Within LDA, cubic O8 Ti1 Zr3 (No. 215) is found to have a volume of 10.6 Å³/atom.